Simulation summary

HSE03 predicts that ZrI$_{5}$ (Cmcm, #63) has a computed energy gap of 0.00 eV.
PBE+D3(BJ) predicts that Pt2S3Se (P3m1) has a computed energy gap of 0.36 eV.
HSE06@PBE gives Zn$_{2}$PI (R3m, #160) a computed energy gap of 1.81 eV.
AM05 predicts that Ta2NbN3 (P-62m) (-1.5% biaxial strain in the (0001) plane) has a computed energy gap of 0.00 eV.
GW (G₀W₀@PBE) gives AlGa$_{2}$BN$_{4}$ (Pm, #6) (-3% (001) biaxial strain) a computed energy gap of 3.36 eV.
HSEsol gives a sheet of MoWS4 (+3% uniaxial strain in its plane, at right angles to a shortest lattice vector) a computed energy gap of 2.02 eV.
When unstrained MgO (Fm-3m) is measured, the band gap is 7.6 eV. GW (G₀W₀@PBE) predicts that wurtzite MgO (P63mc) (+2% biaxial strain in the (10-10) plane, other dimensions held) has a computed energy gap of 5.31 eV.
DFT-HSE06 predicts that B$_{2}$PSb (R3m, #160) has a computed energy gap of 0.97 eV.
As measured, CdS (wurtzite, zincblende) at ambient pressure has a band gap of 2.42 eV (300 K, direct). DFT-PBEsol predicts that cadmium(II) sulfide (P6$_{3}$mc, #186) (under 12 GPa) has a computed energy gap of 1.30 eV.
DFT-HSE06 gives Pb$_{3}$S$_{2}$Se (P-3m1, #164) (+0.8% (0001) biaxial strain) a computed energy gap of 0.40 eV.
HSE06@PBE predicts that brucite (MgH$_{2}$O$_{2}$) (strained +6.75% in shear between [0001] and [1-100]) has a computed energy gap of 6.34 eV.
HSE06+D3(BJ)-ATM predicts that Cu$_{6}$S$_{4}$SeTe (P3m1, #156) has a computed energy gap of 0.00 eV.
GW (G₀W₀@PBE) predicts that W$_{2}$S$_{3}$Se (Pmm2, #25) has a computed energy gap of 1.37 eV.
MS2 gives In$_{4}$PAs$_{3}$ (P-43m, #215) (-0.8% [111] uniaxial strain) a computed energy gap of 0.20 eV.
DFT-PBE gives orthorhombic distrontium silicide (Pnma, #62) (+1.5% (010) biaxial strain, out-of-plane dimension fixed) a computed energy gap of 0.38 eV.
GW (G₀W₀@PBE) predicts that InScN$_{2}$ (P3m1, #156) has a computed energy gap of 2.02 eV.
DFT-r2SCAN predicts that Hf2TiMoSi4 (Pmmm) (at 8 GPa) has a computed energy gap of 0.00 eV.
When unstrained Ta2O5 (phase not stated) is measured, the band gap is 3.9 eV. DFT (LDA) predicts that Ta2O5 (Cmmm) (-1.5% biaxial strain in the (010) plane) has a computed energy gap of 2.18 eV.
HSE06@PBE predicts that Zr$_{3}$SiO$_{8}$ (P-43m, #215) has a computed energy gap of 5.92 eV.
optB88-vdW gives MoW$_{2}$Nb$_{3}$ (P3m1, #156) ([11-20] axis strained by +1.6%, remaining dimensions unchanged) a computed energy gap of 0.00 eV.
DFT-PBEsol predicts that In$_{4}$SbAs$_{3}$ (P3m1, #156) has a computed energy gap of 0.00 eV.
DFT-PBEsol predicts that Al2AsSb (R3m) (+0.8% biaxial strain in the (10-10) plane) has a computed energy gap of 0.32 eV.
DFT-PBEsol predicts that TiVSi4 (F222) (-2% biaxial strain in the (100) plane) has a computed energy gap of 0.00 eV.
DFT-r2SCAN gives TaTiGaO$_{6}$ (P4$_{2}$nm, #102) a computed energy gap of 2.29 eV.